| crystal | symmetry | case | functional | remark | result |
|---|---|---|---|---|---|
| hexagonal Nb$_3$W$_3$Ge$_2$Si | P-62m, no. 189 | - | DFT-r2SCAN | without LO-TO splitting | highest Γ-point phonon frequency 479 cm⁻¹ |
| tetragonal CaCu$_2$SiS$_4$ | I-42m, no. 121 | +0.8% [100] uniaxial strain | DFT-HSE06 | - | minimum optical phonon frequency ω$_{min}$ at the Γ point (imaginary modes negative) 70.17 cm⁻¹ |
| rhombohedral Rb$_3$BiF$_6$ | R3, no. 146 | - | DFT (LDA) | - | average volume per atom 20 A^3/atom |
| Ba2SiGeO6 | Fm-3m | - | DFT-HSE06 | - | calculated E$_g$ (direct) 1.813 eV |